Simulation summary

With DFT (r2SCAN), we obtain for Cr2GaC [#194] a plasma frequency of 2.43 eV, a rms Fermi velocity of 2.68 ×10⁵ m/s, a resistivity times mean free path of 25.7 ×10⁻¹⁶ Ω m², a lowest plasma frequency of 1.33 eV, a highest plasma frequency of 2.83 eV and a resistivity times mean free path along best axis of 20.2 ×10⁻¹⁶ Ω m².
With DFT (r2SCAN), we obtain for Sr2Au3Zn5 [P-4m2] a plasma frequency of 5.04 eV, a rms Fermi velocity of 7.11 ×10⁵ m/s, a resistivity times mean free path of 15.0 ×10⁻¹⁶ Ω m², a lowest plasma frequency of 3.46 eV, a highest plasma frequency of 5.66 eV and a resistivity times mean free path along best axis of 11.8 ×10⁻¹⁶ Ω m².
Calculations on Ca2Ag2Zn [P4/mbm] with DFT (r2SCAN) yield a plasma frequency of 5.32 eV, a rms Fermi velocity of 7.11 ×10⁵ m/s, a resistivity times mean free path of 13.9 ×10⁻¹⁶ Ω m², a lowest plasma frequency of 5.27 eV, a highest plasma frequency of 5.34 eV and a resistivity times mean free path along best axis of 13.9 ×10⁻¹⁶ Ω m².
With DFT (r2SCAN), we obtain for Dy2OsB6 [#55] a plasma frequency of 1.63 eV, a rms Fermi velocity of 3.94 ×10⁵ m/s, a resistivity times mean free path of 78.2 ×10⁻¹⁶ Ω m², a lowest plasma frequency of 1.15 eV, a highest plasma frequency of 1.85 eV and a resistivity times mean free path along best axis of 64.5 ×10⁻¹⁶ Ω m².
Calculations on Sr2Ag4AuZn3 [#115] with DFT (r2SCAN) yield a plasma frequency of 5.37 eV, a rms Fermi velocity of 7.51 ×10⁵ m/s, a resistivity times mean free path of 13.7 ×10⁻¹⁶ Ω m², a lowest plasma frequency of 4.63 eV, a highest plasma frequency of 5.70 eV and a resistivity times mean free path along best axis of 12.2 ×10⁻¹⁶ Ω m².
With DFT (r2SCAN), we obtain for Ni4PtCu4 [#139] a plasma frequency of 3.34 eV, a rms Fermi velocity of 2.47 ×10⁵ m/s, a resistivity times mean free path of 13.5 ×10⁻¹⁶ Ω m², a lowest plasma frequency of 3.10 eV, a highest plasma frequency of 3.46 eV and a resistivity times mean free path along best axis of 13.2 ×10⁻¹⁶ Ω m².
With DFT (r2SCAN), we obtain for Au2Zn2Ga [Pmmn] a plasma frequency of 7.57 eV, a rms Fermi velocity of 11.7 ×10⁵ m/s, a resistivity times mean free path of 10.2 ×10⁻¹⁶ Ω m², a lowest plasma frequency of 6.34 eV, a highest plasma frequency of 8.40 eV and a resistivity times mean free path along best axis of 8.43 ×10⁻¹⁶ Ω m².
Calculations on Ti2Ni2Al [P42/mnm] with DFT (r2SCAN) yield a plasma frequency of 3.11 eV, a rms Fermi velocity of 2.96 ×10⁵ m/s, a resistivity times mean free path of 15.6 ×10⁻¹⁶ Ω m², a lowest plasma frequency of 2.20 eV, a highest plasma frequency of 4.40 eV and a resistivity times mean free path along best axis of 8.23 ×10⁻¹⁶ Ω m².
Calculations on Ni15PdZn4 [#123] with DFT (r2SCAN) yield a plasma frequency of 4.11 eV, a rms Fermi velocity of 2.96 ×10⁵ m/s, a resistivity times mean free path of 11.6 ×10⁻¹⁶ Ω m², a lowest plasma frequency of 3.71 eV, a highest plasma frequency of 4.29 eV and a resistivity times mean free path along best axis of 10.3 ×10⁻¹⁶ Ω m².
Calculations on Ca5Sn4 [#12] with DFT (r2SCAN) yield a plasma frequency of 1.68 eV, a rms Fermi velocity of 3.25 ×10⁵ m/s, a resistivity times mean free path of 66.3 ×10⁻¹⁶ Ω m², a lowest plasma frequency of 0.96 eV, a highest plasma frequency of 2.16 eV and a resistivity times mean free path along best axis of 44.4 ×10⁻¹⁶ Ω m².
With DFT (r2SCAN), we obtain for Gd2Rh2Cd [#71] a plasma frequency of 3.80 eV, a rms Fermi velocity of 4.58 ×10⁵ m/s, a resistivity times mean free path of 17.0 ×10⁻¹⁶ Ω m², a lowest plasma frequency of 3.47 eV, a highest plasma frequency of 4.27 eV and a resistivity times mean free path along best axis of 13.3 ×10⁻¹⁶ Ω m².
Calculations on Ba2MnIr3O12 [#166] with DFT (r2SCAN) yield a plasma frequency of 0.95 eV, a rms Fermi velocity of 1.27 ×10⁵ m/s, a resistivity times mean free path of 81.9 ×10⁻¹⁶ Ω m², a lowest plasma frequency of 0.92 eV, a highest plasma frequency of 0.96 eV and a resistivity times mean free path along best axis of 74.5 ×10⁻¹⁶ Ω m².
Calculations on Ti2Rh5Ge [#55] with DFT (r2SCAN) yield a plasma frequency of 2.63 eV, a rms Fermi velocity of 2.91 ×10⁵ m/s, a resistivity times mean free path of 22.0 ×10⁻¹⁶ Ω m², a lowest plasma frequency of 1.97 eV, a highest plasma frequency of 3.17 eV and a resistivity times mean free path along best axis of 15.5 ×10⁻¹⁶ Ω m².
With DFT (r2SCAN), we obtain for Y5Au2Sb [#140] a plasma frequency of 2.08 eV, a rms Fermi velocity of 2.27 ×10⁵ m/s, a resistivity times mean free path of 28.0 ×10⁻¹⁶ Ω m², a lowest plasma frequency of 1.88 eV, a highest plasma frequency of 2.43 eV and a resistivity times mean free path along best axis of 22.0 ×10⁻¹⁶ Ω m².
Calculations on BaCaAu2Al2 [#164] with DFT (r2SCAN) yield a plasma frequency of 4.38 eV, a rms Fermi velocity of 5.24 ×10⁵ m/s, a resistivity times mean free path of 15.4 ×10⁻¹⁶ Ω m², a lowest plasma frequency of 1.45 eV, a highest plasma frequency of 5.27 eV and a resistivity times mean free path along best axis of 10.8 ×10⁻¹⁶ Ω m².
With DFT (r2SCAN), we obtain for YAuIn2 [#63] a plasma frequency of 3.84 eV, a rms Fermi velocity of 5.73 ×10⁵ m/s, a resistivity times mean free path of 21.2 ×10⁻¹⁶ Ω m², a lowest plasma frequency of 3.46 eV, a highest plasma frequency of 4.36 eV and a resistivity times mean free path along best axis of 15.8 ×10⁻¹⁶ Ω m².
With DFT (r2SCAN), we obtain for YNbSn [#129] a plasma frequency of 3.39 eV, a rms Fermi velocity of 5.15 ×10⁵ m/s, a resistivity times mean free path of 23.6 ×10⁻¹⁶ Ω m², a lowest plasma frequency of 2.16 eV, a highest plasma frequency of 3.86 eV and a resistivity times mean free path along best axis of 18.9 ×10⁻¹⁶ Ω m².
With r2SCAN+rVV10, we obtain for Y5Ni2Te2 [Cmcm] a plasma frequency of 1.68 eV, a rms Fermi velocity of 1.90 ×10⁵ m/s, a resistivity times mean free path of 35.9 ×10⁻¹⁶ Ω m², a lowest plasma frequency of 1.35 eV, a highest plasma frequency of 2.11 eV and a resistivity times mean free path along best axis of 23.8 ×10⁻¹⁶ Ω m².
With DFT (r2SCAN), we obtain for Hf3CoB7 [#63] a plasma frequency of 3.25 eV, a rms Fermi velocity of 3.80 ×10⁵ m/s, a resistivity times mean free path of 19.0 ×10⁻¹⁶ Ω m², a lowest plasma frequency of 2.98 eV, a highest plasma frequency of 3.69 eV and a resistivity times mean free path along best axis of 15.5 ×10⁻¹⁶ Ω m².
Calculations on ScHfTi [#187] with DFT (r2SCAN) yield a plasma frequency of 3.31 eV, a rms Fermi velocity of 3.26 ×10⁵ m/s, a resistivity times mean free path of 15.5 ×10⁻¹⁶ Ω m², a lowest plasma frequency of 3.01 eV, a highest plasma frequency of 3.84 eV and a resistivity times mean free path along best axis of 11.7 ×10⁻¹⁶ Ω m².
With DFT (r2SCAN), we obtain for RuPdCuGe [#216] a plasma frequency of 5.05 eV, a rms Fermi velocity of 5.60 ×10⁵ m/s and a resistivity times mean free path of 12.2 ×10⁻¹⁶ Ω m².
Calculations on La2MnFeSi4 [Amm2] with DFT (r2SCAN) yield a plasma frequency of 1.69 eV, a rms Fermi velocity of 2.29 ×10⁵ m/s, a resistivity times mean free path of 46.1 ×10⁻¹⁶ Ω m², a lowest plasma frequency of 1.23 eV, a highest plasma frequency of 2.15 eV and a resistivity times mean free path along best axis of 30.5 ×10⁻¹⁶ Ω m².
Calculations on Cu4Au2Ga [#65] with DFT (r2SCAN) yield a plasma frequency of 6.29 eV, a rms Fermi velocity of 7.87 ×10⁵ m/s, a resistivity times mean free path of 10.5 ×10⁻¹⁶ Ω m², a lowest plasma frequency of 5.49 eV, a highest plasma frequency of 7.00 eV and a resistivity times mean free path along best axis of 8.96 ×10⁻¹⁶ Ω m².
With DFT (r2SCAN), we obtain for Lu5Ni19B6 [#191] a plasma frequency of 3.13 eV, a rms Fermi velocity of 3.00 ×10⁵ m/s, a resistivity times mean free path of 16.4 ×10⁻¹⁶ Ω m², a lowest plasma frequency of 2.66 eV, a highest plasma frequency of 3.91 eV and a resistivity times mean free path along best axis of 12.0 ×10⁻¹⁶ Ω m².